Calculations on PbSi3Ge4 (R3m, rhombohedral) with PET-MAD-S 1.6 (machine-learned potential) (remark: without LO-TO splitting) yield a maximum zone-center phonon frequency (no LO-TO splitting) of 398 cm-1.
Calculations on CdCu2GeS2Se2 (Fmm2, orthorhombic) ((001) in-plane biaxial strain of -3.6%) with DFT-PBEsol (remark: without LO-TO splitting) yield a maximum zone-center phonon frequency (no LO-TO splitting) of 346 cm-1.
Calculations on Ga2Al3S8 (C2/m) with DFT-r2SCAN (remark: without LO-TO splitting) yield a maximum zone-center phonon frequency (no LO-TO splitting) of 415 cm-1.
With DFT-r2SCAN, we obtain for the Hf-Ag compound HfAg5 (P4/mmm, tetragonal) (+2% biaxial strain in (001), no Poisson relaxation) (remark: without LO-TO splitting) a maximum zone-center phonon frequency (no LO-TO splitting) of 148 cm-1.
Calculations on InKSTe (Cc, monoclinic) with DFT-r2SCAN (remark: without LO-TO splitting) yield a maximum zone-center phonon frequency (no LO-TO splitting) of 334 cm-1.
Calculations on BaAl2Si2O8 (P-3) with DFT-PBEsol (remark: without LO-TO splitting) yield a maximum zone-center phonon frequency (no LO-TO splitting) of 1153 cm-1.
With DFT-r2SCAN, we obtain for the barium lanthanum iridium germanide BaLaIr2Ge6 (Amm2, orthorhombic) (remark: without LO-TO splitting) a maximum zone-center phonon frequency (no LO-TO splitting) of 253 cm-1.
Calculations on the magnesium beryllium zinc selenide MgBeZnSe3 (P3m1, trigonal) with DFT-PBEsol (remark: without LO-TO splitting) yield a maximum zone-center phonon frequency (no LO-TO splitting) of 516 cm-1.
With DFT-r2SCAN, we obtain for Zr5Pt3 (P-4m2) (remark: without LO-TO splitting) a maximum zone-center phonon frequency (no LO-TO splitting) of 276 cm-1.
With DFT-r2SCAN, we obtain for the strontium nickel silicide SrNi2Si2 (I4/mmm, tetragonal) (-3.6% biaxial strain in (001), no Poisson relaxation) (remark: without LO-TO splitting) a maximum zone-center phonon frequency (no LO-TO splitting) of 386 cm-1.
With GFN1-xTB (tight binding), we obtain for AlGa5P2As4 (R3, rhombohedral) (ε = +3.6% along [1-100], all other strain components zero) (remark: without LO-TO splitting) a maximum zone-center phonon frequency (no LO-TO splitting) of 347 cm-1.
Calculations on the lutetium scandium indium sulfide LuScIn4S8 (C2/m, monoclinic) ((010) in-plane biaxial strain of -3%) with PET-OMAD-S (machine-learned potential) (remark: without LO-TO splitting) yield a maximum zone-center phonon frequency (no LO-TO splitting) of 300 cm-1.